1. W₂Se₃Te in P3m1, #156, neutral Se_Te center, supercell size: 24 atoms: mBJ calculated widest gap near the Fermi level 1.080 eV, calculated gap between filled and empty levels 1.080 eV
2. ZrHfSi₂SeS in Imm2, #44: DFT-PBEsol formation energy -1.20 eV/atom
3. SnGe₄ in Imm2, #44: DFT-r2SCAN density of states within about 0.4 eV of the Fermi level 0.033 states/eV per atom
4. CrSiTeS₂, two-dimensional structure: DFT-HSE06 (remark: not the ground state) magnetic moment 0.60 μB/atom
5. Ta₂ZrC₃(001) surface in Immm, #71, 19.3 Å thick film: DFT-r2SCAN density of states within about 0.2 eV of the Fermi level 0.281 states/eV per atom
6. SnRbCsF₆(11-20) surface in P3m1, #156, 12.4 Å thick film: revPBE ionization potential 7.71 eV
7. Zn5SSe4 in I-4m2: PET-MAD-S 1.6 (machine-learned potential) (remark: without LO-TO splitting) highest zone-center phonon 296 cm-1
8. Tl₂KCsF₆ in F-43m, #216: LAK (remark: doubtful: it includes the strain energy of another functional's geometry) energy of mixing from CsTlF3 and KTlF3 in the Fm-3m structure 0.493 meV/atom